Crystal  Symmetry  Case  Theory  Result  observed
Au3NbTe4  P-43m  temperature: 300, carriers: electrons, doping: 19  AMSET, without screening, in r2SCAN with spin-orbit coupling  electron mobility at 300 K (AMSET) 36 cm²/(V s); n-type Seebeck coefficient S (10¹⁹ cm⁻³, 300 K, AMSET) -512 μV/K  -
ZrSiSe  P4/nmm  -  r2SCAN+rVV10  net magnetization 0.00 Bohr magnetons per atom  -
α-GeSe  Pnma  -  r2SCAN+D4  calculated band-gap energy 0.15 eV  band gap 1.16 eV (orthorhombic)
ReSn2P2  P-6m2  wavelength: 633, thickness: 10  PBEsol, for the best-conducting or the mean polarisation  lowest plasmon energy for the electric field along the most conductive direction or averaged over directions 18.19 eV  -
CsSbTe2  R3m  -  r2SCAN+rVV10  volumetric mass density 5.45 g/cm3; energy above the convex hull of competing phases 25 meV atom⁻¹; cohesive energy (E_coh) 2.76 eV per atom  -
stannite-type Cu2HgGeS4  -  -  r2SCAN  minimum frequency of the Γ-point optical and cell-doubling zone-boundary phonons (r2SCAN) 36 cm⁻¹  -
Be2BrF3  Ama2  -  r2SCAN  formation energy from the elements -2.89 eV per atom  -
GeTe  P4_1  spin-paired calculation  r2SCAN+rVV10  volumetric mass density 6.20 g/cm3; cohesive energy (E_coh) 3.32 eV per atom  GeTe (R3m): density 6.14 g/cm³, cohesive energy 589 kJ/mol (heats of formation)